Simulation summary

Task: estimate the r²SCAN result for Os on Si's site in β-Si3N4 in P63/m (net spin 0 μB at charge 0 and 1 μB at charge -1) (remark: such energies were too low in their lab check).
Answer: Eem for electron capture at q = 0 (vertical, if radiative) 1.32 eV, Franck-Condon photoionization energy for electron release from charge -1 2.89 eV, vertical PL energy, valence band hole captured by the defect at q = -1 2.10 eV and vertical photoionisation energy for hole release from charge state 0 3.66 eV

Q: What does r²SCAN give for a pair made of Hf-site Zr and an O-site vacancy in monoclinic hafnium(IV) oxide (on the O site with 4 Hf neighbours at a mean 2.20 Å, net spin 1 μB at charge +1 and 0 μB at charge 0, in a metastable form at charge +1) (remark: the host also self-traps holes; such energies were too low in their lab check)?
A: The vertical PL energy, valence band hole captured by the defect at q = 0 is 2.00 eV and the vertical photoionisation energy for hole release from charge state +1 is 3.82 eV.

Q: What does r²SCAN give for a substitutional Nb impurity in diamond cubic elemental silicon in Fd-3m, No. 227 (net spin 1 μB at charge 0 and 2 μB at charge -1) (remark: such energies were too low in their lab check)?
A: The Eem for electron capture at q = 0 (vertical, if radiative) is 0.36 eV, the Franck-Condon photoionization energy for electron release from charge -1 is 0.42 eV, the vertical PL energy, valence band hole captured by the defect at q = -1 is 0.35 eV and the vertical photoionisation energy for hole release from charge state 0 is 0.41 eV.